Simulation summary

| compound | space group | system | functional | result |
|---|---|---|---|---|
| ZrTe$_2$ | P-3m1 | 2D sheet, 3 layers | PW91 | work function 4.84 eV |
| ordered InAs$_{0.25}$P$_{0.75}$ | P-43m | - | PET-MAD-S 1.6 (machine-learned potential) | Vickers hardness (empirical estimate) 4.258 GPa; longitudinal speed of sound in a polycrystal 4.500 km/s; transverse speed of sound in a polycrystal 2.391 km/s; elastic Debye temperature 267.2 K |